Calculated properties

compound & space group & case & theory & result \\
\hline
cubic PtSiS & P213, #198 & - & HSE06 hybrid DFT & magnetic moment 0.00 μB/atom \\
trigonal CsSrAu2Sb2 & P-3m1, #164 & - & r²SCAN+rVV10 & density 7.36 g/cm³; energy above competing phases 20 meV/atom; cohesive energy 3.40 eV/atom; states at Fermi level 0.23 per eV per atom \\
Hf2SnC MAX phase & - & - & r²SCAN+rVV10, from the optical spectrum & plasma energy of the free electrons 5.29 eV \\
NaOH·H2O & Pna21 & - & r2SCAN meta-GGA & electronic permittivity 2.21; lowest optical vibration at Γ 63 cm⁻¹; highest vibration at Γ, with the longitudinal shift 3616 cm⁻¹; mean frequency of the polar vibrations 135 cm⁻¹ \\
BeGeN2 & I-42d & - & r2SCAN meta-GGA & magnetic moment 0.00 μB/atom \\
hexagonal Y3Be2Si4 & P-62m, #189 & - & r²SCAN, from the optical spectrum & plasma energy of the free electrons 3.75 eV \\
trigonal Ti2Si2N5 & P-3m1, #164 & - & r²SCAN+rVV10, from the optical spectrum & plasma energy of the free electrons 3.19 eV \\
hexagonal BaGe3 & P63/mmc, #194 & - & r²SCAN, from the optical spectrum & plasma energy of the free electrons 5.68 eV \\
monoclinic CsAg3Te2 & C2/m, #12 & - & r²SCAN+rVV10 with independent particles and HSE06's gap, at long wavelengths & long-wave birefringence by independent particles 0.062; long-wave refractive index by independent particles 2.81 \\
tetragonal LaB2C2 & P4/mbm, #127 & - & r²SCAN+rVV10 & spin polarisation of the current, negative for the minority spin 0.0 %; root-mean-square Fermi velocity 7.45 10⁵ m/s; lowest plasma frequency of any direction 3.64 eV; resistivity times mean free path 17.1 10⁻¹⁶ Ω m²; resistivity times mean free path, along the best axis 14.6 10⁻¹⁶ Ω m²; resistivity times mean free path, along the worst axis 26.5 10⁻¹⁶ Ω m² \\
tetragonal Ca2Pb5Sb & P4/mmm, #123 & - & r2SCAN meta-GGA & share of sunlight that a flat surface absorbs 20 %; plasmonic quality −ε1/ε2 at 532 nm 1.82; reflectance at 532 nm 81 %; transmittance of daylight through a film 10 nm thick 23 %; contrast of the reflectance between polarisations at 532 nm 4 points; ratio of the second-greatest to the greatest of the three principal plasma energies 0.66 \\
RhSeCl & P63mc & - & r²SCAN+rVV10, averaged at 300 K & mean hole mass 2.22 mₑ \\
tetragonal LaCu2Si2 & I4/mmm, #139 & - & r2SCAN meta-GGA & density 6.27 g/cm³; states at Fermi level 0.28 per eV per atom \\
triclinic As8O11 & P1, #1 & - & r²SCAN with independent particles and G0W0's gap, at long wavelengths & long-wave birefringence by independent particles 0.111; long-wave refractive index by independent particles 1.88 \\
cubic Ba2Ni & Pa-3, #205 & - & r2SCAN meta-GGA & density 4.80 g/cm³; cohesive energy 2.77 eV/atom; states at Fermi level 0.51 per eV per atom \\
rhombohedral KScSeS & R3m, #160 & - & HSE06 hybrid DFT & theoretical least direct gap 3.28 eV \\
Pd2Cu2Zn3Sn & Fmmm & wavelength: 800, thickness: 10 & PBEsol, for the best-conducting or the mean polarisation & energy of the lowest plasmon for the best-conducting or the mean polarisation 13.69 eV \\
cubic Lu2BeZn & Fm-3m, #225 & - & r2SCAN meta-GGA & density 9.02 g/cm³; energy above competing phases 71 meV/atom; cohesive energy 3.65 eV/atom; states at Fermi level 0.63 per eV per atom \\
Sr3As11P3 & P21 & - & HSE06 hybrid DFT & theoretical least direct gap 1.86 eV \\
monoclinic PdRuAs2S2 & P21, #4 & - & derived from perturbation theory for the dielectric response (r²SCAN) & largest principal refractive index 5.12; mean Born charge of Pd -1.40 e \\
ThTcPO & P4/nmm & - & PBEsol, at 300 K with vibrations & volume at 300 K with vibrations by PBEsol 16.17 Å³ per atom \\
cubic BaPb3Se4 & Pm-3m, #221 & - & r²SCAN+rVV10 & magnetic moment 0.00 μB/atom \\
Th2PPo & R-3m & - & phonons alone in PBEsol, at 300 K & mean free path of electrons at 300 K 6.9 nm \\
Sr4InGe3 & Imm2 & - & phonons alone in r²SCAN, at 300 K & mean free path of electrons at 300 K in r2SCAN 10.0 nm \\